According to MS-PBEl, InGaNAs [Pmm2, #25] (remark: doubtful: it includes the strain energy of another functional's geometry) has a ΔHf of 0.04 eV/atom. At the PET-OMAD-S (machine-learned potential) level, Zr3Bi2Sb [Cmcm] shows a ΔHf of -0.59 eV/atom. According to MACE-MPA-0 (machine-learned potential), HfZr2SiO8 [Pmmn, #59] has a ΔHf of -3.27 eV/atom. At the SevenNet-0 (machine-learned potential) level, Fe6CoPt2Mn [P4mm, #99] shows a ΔHf of -0.10 eV/atom. At the r2SCAN+rVV10 level, Y6WO12 [R-3, #148] (remark: doubtful: it includes the strain energy of another functional's geometry) shows a ΔHf of -3.74 eV/atom. In the lab, it shows a formation enthalpy of -6694 kJ/mol. At the PET-OMat-S (machine-learned potential) level, K2CaBr4 [I4/mmm, #139] shows a ΔHf of -1.98 eV/atom. At the HSE06 hybrid DFT level, Ca3CdNb2O9 [P-3m1, #164] (remark: doubtful: it includes the strain energy of another functional's geometry) shows a ΔHf of -2.62 eV/atom. At the MACE-MPA-0 (machine-learned potential) level, BaSi4O9 [C2, #5] shows a ΔHf of -2.95 eV/atom. At the MS0 level, HfSnSe4 [Imm2] (remark: doubtful: it includes the strain energy of another functional's geometry) shows a ΔHf of -0.79 eV/atom. According to DFT (PBEsol), Ti3Ag [Pm-3m, #221] has a ΔHf of 0.06 eV/atom. According to r2SCAN meta-GGA, Sr2TeSe2 [I4/mmm, #139] has a ΔHf of -1.75 eV/atom. According to revTPSS, Ti3Pt2NiSi3 [Cc] (remark: doubtful: it includes the strain energy of another functional's geometry) has a ΔHf of -0.84 eV/atom. At the PET-OMat-S (machine-learned potential) level, Ag6CdGe [P4/mmm, #123] shows a ΔHf of 0.02 eV/atom. At the N12 level, InZrSc5Sn [Amm2, #38] (remark: doubtful: it includes the strain energy of another functional's geometry) shows a ΔHf of -0.36 eV/atom. At the DFT (PBEsol) level, AlB2N2As [P3m1, #156] shows a ΔHf of -0.43 eV/atom. At the BEEF-vdW level, Hf2WPt [P4/mmm] shows a ΔHf of -0.53 eV/atom. According to r2SCAN meta-GGA, CoFe [P-3m1, #164] has a ΔHf of -0.18 eV/atom. According to PET-OMat-S (machine-learned potential), Cd3Hg2STe4 [R3m, #160] has a ΔHf of -0.34 eV/atom. According to r2SCAN meta-GGA, Ca2GeO4 [P2_1/c, #14] has a ΔHf of -2.79 eV/atom. According to OFR2, HfTa2VC3 [R3m, #160] (remark: doubtful: it includes the strain energy of another functional's geometry) has a ΔHf of -0.68 eV/atom. According to DFT-LDA, Bi2ScSbTe6 [Pm] has a ΔHf of -0.44 eV/atom. According to DFT (PBEsol), Cd3HgSeTe3 [P3m1, #156] has a ΔHf of -0.35 eV/atom. According to BEEF-vdW, NbV2C2 [R-3m, #166] has a ΔHf of -0.52 eV/atom. According to RPA@r2SCAN, Ti4GaC2O [P-6m2, #187] has a ΔHf of -1.33 eV/atom.